We ran DFT-r2SCAN on Ni2Cu3 (space group C2/m) and found that its mean bond length between the Ni site and its 12 nearest neighbours is 2.491 Å.